Computed values

Formula; Space group; Method; Result
Cs2KInH6 (cesium potassium indium hydride); Fm-3m; r2SCAN; "mean Bader basin volume (Cs) 37.5 Å³; mean Bader basin volume (K) 21.2 Å³; mean Bader basin volume (In) 17.4 Å³; mean Bader basin volume (H) 13.1 Å³"
C7H9AuN4S2; P-1; r2SCAN+rVV10; "mean Bader basin volume (Au) 26.7 Å³; mean Bader basin volume (C) 10.2 Å³; mean Bader basin volume (N) 16.3 Å³; mean Bader basin volume (H) 5.9 Å³; mean Bader basin volume (S) 26.8 Å³"
ordered W0.375Mo0.625; Pmm2; r2SCAN; "mean Bader basin volume (W) 16.3 Å³; mean Bader basin volume (Mo) 15.4 Å³"
Hf4ZrGa intermetallic; C2/m; r2SCAN; "mean Bader basin volume (Hf) 20.9 Å³; mean Bader basin volume (Zr) 18.9 Å³; mean Bader basin volume (Ga) 23.2 Å³"